Computed values

When the (010) surface of HfVO4 [P21/c] (7.7 Å film) is calculated with HSE06, the magnetic moment per atom is 0.17 μB/atom. We ran PBEsol on a (001) slab of nickel tantalate (NiTa2O6) [#136] (thickness t = 18.0 Å) and found that its surface energy σ is 2.46 J m-2. We ran rMS-RPBEl on Si-site Au (Au_Si) (next to 4 Si and 4 Zr) in zirconium disilicide (ZrSi2) [#15] (1/20 substitution) and found that its DOS within ~0.4 eV of EF is 0.236 states/eV per atom. When a (110) slab of CuNi2Ti [#123] (thickness t = 4.3 Å) is calculated with r²SCAN, the DOS within ~0.2 eV of EF is 0.513 states/eV per atom. When AlGaOSc6 [#216] is calculated with SevenNet-0 (machine-learned potential), the polycrystalline transverse sound velocity is 2.889 km/s and the Debye temperature derived from elastic moduli is 366.3 K. When Ni-site Fe (Fe_Ni) (site 3 of 3) in Ba6Ni5O15 [#155] (1/5 substitution) is calculated with HSE06 (remark: doubtful), the theoretical maximum bandgap in the neighbourhood of the Fermi energy is 2.243 eV. When Fe-site Os (Os_Fe) in FeHf4Pt [#124] (1/4 substitution) is calculated with TM (remark: doubtful: it includes the strain energy of another functional's geometry), the substitution energy E_sub is -0.44 eV. We ran HSE06 on LN-type zinc metastannate and found that its theoretical maximum bandgap in the neighbourhood of the Fermi energy is 3.088 eV and its theoretical ε(lowest unoccupied) − ε(highest occupied) is 3.088 eV. In the lab, it shows a band gap of 3.4 eV. We ran HSE06 on a (101) slab of RuTa3W2 [#123] (thickness t = 12.1 Å) and found that its theoretical band-gap energy is 0.00 eV. We ran PET-OMAD-S (machine-learned potential) on Cd2Hg2Se2Te3Zn [#8] and found that its Voigt–Reuss–Hill shear modulus is 15.08 GPa, its Young's modulus (Voigt–Reuss–Hill average) is 40.71 GPa, its highest zone-center phonon frequency of the computed cell is 198.8 cm⁻¹, its alloy formation enthalpy from the Cm parent compounds Cd3Hg2Se2Te3 and Zn3Hg2Se2Te3 is 1.794 meV per atom, its ν (Hill average) is 0.350 and its aggregate compressional wave velocity VP is 3.123 km/s. When Sn-site Ag (Ag_Sn) in L12 Pt3Sn [#221] (1/8 substitution) is calculated with HSE06, the substitution energy E_sub is 2.18 eV. When Al-site Ge (Ge_Al) (13-fold site) in Al4Co3Cu [#123] (1/16 substitution) is calculated with PBEsol, the DOS within ~0.4 eV of EF is 0.453 states/eV per atom, the degree of spin polarisation around EF is 0.28 % and the maximum site-projected spin moment is 0.208 μB.